First-principles data

compound, symmetry, system, method, remark, result
TaY3O7, P-1, -, r2SCAN, -, optical dielectric constant 4.22; ionic permittivity 21.5; real part of the refractive index 2.05; birefringence Δn 0.063; R (below Eg) 0.119; αe 18.0 Å³ per formula unit
KSb4F13, I4/m, p-type transport, r2SCAN with spin–orbit coupling, "The holes are so heavy that they may hop rather than move in bands, which the calculation assumes", "S (900 K, doping 1e+18 cm⁻³) 831 μV K⁻¹; S (900 K, doping 1e+19 cm⁻³) 633 μV K⁻¹; S (900 K, doping 1e+20 cm⁻³) 435 μV K⁻¹; S (900 K, doping 1e+21 cm⁻³) 238 μV K⁻¹"
Sr3W2O9, C2/c, electrons, HSE06 with spin–orbit coupling, -, "S (900 K, doping 1e+18 cm⁻³) -703 μV K⁻¹; S (900 K, doping 1e+19 cm⁻³) -505 μV K⁻¹; S (900 K, doping 1e+20 cm⁻³) -312 μV K⁻¹; S (900 K, doping 1e+21 cm⁻³) -152 μV K⁻¹"
chalcopyrite ZnGeP2, I-42d, holes, PBEsol on HSE06 bands with spin–orbit coupling, The power factor isn't converged with the carriers' mesh of wavevectors, high-energy cut-off of the phonon spectrum 49 meV